Computed values

According to r2SCAN, quadruple perovskite CaMn₃V₄O₁₂ has a net moment of 0.95 μB/atom.